Calculated properties

Ga-Zn-O in the amorphous phase (Ga:Zn at. ratio 5:1), O atom (bonded to 2 Ga and 1 Zn; 2.93 Å from the defect) (the higher in coupling of 2 such) at an O vacancy with one H 2.4 Å away (charge -1; as H on metal; the missing O was bonded to 3 Ga; the metals nearest to the vacant site are Ga at 1.5 Å, Ga at 1.7 Å, Ga at 2.1 Å, Ga at 3.1 Å and Zn at 3.4 Å) by r2SCAN meta-GGA (remark: such values missed their lab check; a learned potential made the glass; metals trap two of the electrons) => oxygen-17 quadrupolar coupling C_Q 6.10 MHz, quadrupole asymmetry parameter η 0.45
wurtzite GaN (P63mc, hexagonal), Li-Be pair (Li_Ga–Be_i), total magnetic moment 1 μB for q = +1 and 0 μB for q = 0 by HSE06 hybrid DFT (remark: it has rearranged away from the named sites; the same atoms are lower as another defect; such energies were too low in their lab check) => vertical transition energy for radiative electron capture, initial charge state +1 2.29 eV, vertical optical transition energy for hole ionization at q = +1 0.93 eV
α-cristobalite SiO2 (101) with silanol number αOH = 4.9 nm⁻² (single silanols), C atom (bonded to 3 H and C; one of 2 alike) of intact adsorbed GaMe2(OiPr), adsorbate coverage of 0.61 per nm² by PBEsol ΔSCF on r²SCAN+rVV10 geometries (remark: not checked against measurements) => core-level C 1s binding-energy shift (relative to C bonded to 3 H and C in gaseous GaMe2(OiPr), a mean over 2 such atoms) -0.14 eV
amorphous-phase Zn2SiO4, reaction Zn-O + NH3 → Zn-NH2 + H-O of one molecule with one Zn-O bond, one 2.07 Å bond picked as representative, attacked Zn with 4 O and leaving O with 1 Si + 3 Zn at 98°/113°/121° to the bond, molecule alongside, before reacting by r²SCAN+rVV10 (remark: a learned potential made the glass; other bonds change too) => Zn···O separation of the attacked centre and the leaving atom 3.73 angstrom, separation between the Zn under attack and the incoming molecule's N 2.80 angstrom, separation of the migrating hydrogen from the molecule-derived nitrogen 1.03 angstrom, r(leaving O···transferred H) 3.40 angstrom
vacancy-compensated Be-doped Pca2₁ HfO2, Be on 3.12% of cation sites and vacancies on 1.56% of O sites, -2% biaxial strain relative to the polar phase's (001) plane, lowest-energy orientation for this phase, one Hf31BeO63 SQS cell by r²SCAN+rVV10 (remark: not checked against measurements) => energy relative to the polar orthorhombic Pca2_1 film -19.7 meV per formula unit
adlayer of EtCp on Ir(100), lateral cell area: 1.86 nm² by rev-vdW-DF2 (remark: a forced packing, past saturation) => WF at 3.2 per nm² 3.58 eV, mean Bader partial charge summed over each adsorbate, at 3.2 adsorbates per square nanometer -0.33 e, WF at 3.8 per nm² 3.67 eV, mean Bader partial charge summed over each adsorbate, at 3.8 adsorbates per square nanometer -0.34 e
F_O in low-density a-InGaZnO4 (5.24 g/cm³), on a threefold-coordinated O site with Zn (1.86, 1.89 Å) and In (2.05 Å) neighbors in the pristine host by HISS (remark: a learned potential made the glass; not checked against measurements; one site in one model) => Fermi level, counted upwards from the conduction band minimum, at which the ion takes two electrons and parts into a neutral O vacancy and a distant ion (charge +1) 0.04 eV
c-[C(CH2O)CHCHCHCH]* + O* → c-[C(CHO)CHCHCHCH]* + OH* on Rh(100) by rev-vdW-DF2 => C-H bond length in the transition state (breaking bond) 1.35 angstrom, hydrogen-oxygen distance in the activated complex (bond being formed) 1.27 angstrom, absolute value of the transition-state imaginary frequency, frozen slab 1467 1/cm, q_Bader(ads) at the TS -1.09 e, ΔZPE‡ (forward) -0.16 eV
interfacial Ge at coincident Mo(110)/Ru(0001), most stable site, one solute atom per 1.05 nm², matched at 15:16 surface cells, rotated by 24.7°, Ru strained by 3% and 0.9% by r2SCAN meta-GGA (remark: an idealized interface, with no sites tried inside the Ru) => minimum Ge-Ru distance from the solute 2.48 angstrom, minimum Ge-Mo distance from the solute 2.61 angstrom, Bader charge of the Ge solute -0.47 e, Ge solute Voronoi volume 15.7 Å³
corundum (Al2O3), Cl-Ga pair (ClO–GaAl), charge +2, spin 1/2, about C1 symmetry, nucleus: Al with 6 O at 1.83 to 1.98 Å, 1.94 Å from the atom with the most spin by PBEsol on HSE06 geometries => spin-up minus spin-down electron count in the atom's Voronoi cell -0.002 electrons
ordered In0.125Al0.875N (Cm, monoclinic), Re on the In site (ReIn), ordered alloy by DD-RSH-CAM => E_ZPL (hole capture, initial charge +1) 2.87 eV, relaxation energy for hole capture in charge state +1 0.74 eV, mean energy of the phonons coupled to hole capture by a centre of charge +1 79 meV, lower bound on the Huang–Rhys factor S for hole capture in charge state +1 9.4, classical activation energy for non-radiative capture of a hole by the defect with charge +1 1.52 eV, PL peak position for radiative hole capture by the +1 charge state 2.12 eV
SiO2/Si3N4 interface, N dangling bond (backed by two Si) with Se in place of the N (charge +1; spin moment 1 μB; 4.2 Å into the amorphous Si3N4 from the interface; nearest its centre are Se at 0.0 Å, Si at 2.2 Å and Si at 2.3 Å) in a stack by PBEsol on HSE06 geometries (remark: atoms' shifts narrowly missed their lab check; one small model of the interface) => initial-state Si 2p BE with the defect minus that without it, for one atom 2.2 Å from the defect center 0.51 eV, initial-state Si 2p BE with the defect minus that without it, for one atom 2.3 Å from the defect center 0.97 eV, initial-state N 1s BE with the defect minus that without it, for one atom 2.5 Å from the defect center 0.94 eV, initial-state N 1s BE with the defect minus that without it, for one atom 2.8 Å from the defect center 0.55 eV, initial-state N 1s BE with the defect minus that without it, for one atom 2.9 Å from the defect center 0.82 eV, initial-state N 1s BE with the defect minus that without it, for one atom 3.0 Å from the defect center 0.72 eV
aminated monoclinic HfO2(001), with 3.8 bridging NH2 and 3.8 bridging OH per nm², reaction N-H* + HfCl4 → N-HfCl3* + HCl (first ligand exchange), lateral cell area of 1.06 nm² by RPBE//r²SCAN+rVV10 (remark: r2SCAN+rVV10 missed its lab check on barriers; other bonds change too; the path ends above the lowest product, and the step's own rise may be far lower) => overall activation energy, largest rise from any state to a later one, with desorption included 1.85 eV
F-for-OH exchanged Si(111) (2.6 per nm²) starting from one OH on every top Si, A = 1.15 nm² per surface cell by r²SCAN+rVV10 (remark: this method missed its lab check on level shifts) => vacuum-level shift ΔE_vac from the unmodified surface, with the slab-interior potential as reference 0.61 eV
adsorbate-free Ru(0001), C atom (in C14H18Ru; bonded to 2 H and 2 C; one of 2 alike) of reacted Ru(EtCp)2 (rearranged), adsorbate coverage of 0.99 per nm² by r²SCAN on r²SCAN+rVV10 geometries (remark: other products may be lower; the hole is probably overscreened in this small cell; a charge-transfer final state, so the main line may lie higher) => final-state partial charge on C from Bader analysis, including the charge of the core hole -1.09 e, Bader electrons gained by the adsorbate upon core-hole creation (overestimates the charge transfer) 0.78
isolated Nb adatom on Co(0001) at an A step (square microfacet) by transition-state theory on r²SCAN+rVV10 with RPBE's prefactor (remark: this method missed its lab check on barriers) => step-down hop rate per path at 25 °C 0.00011 s⁻¹, step-down hop rate per path at 100 °C 0.20 s⁻¹, step-down hop rate per path at 250 °C 1100 s⁻¹, step-down hop rate per path at 400 °C 130000 s⁻¹